gaseous TaCl2(OH)⁻, doublet, rearranged, anion of: dichloro(hydroxo)tantalum
functional: PBE0-D3(BJ)//ωB97X-D3(BJ)
electronic energy of the quartet relative to the doublet: 0.09 eV

gaseous Ni(OH)(hfac)⁺, doublet, cation of: (hexafluoroacetylacetonato)(hydroxo)nickel
functional: ωB97M-V//ωB97X-D3(BJ)
remark: a ground state's spin is unsure; spin-contaminated
electronic energy of the quartet relative to the doublet: 0.04 eV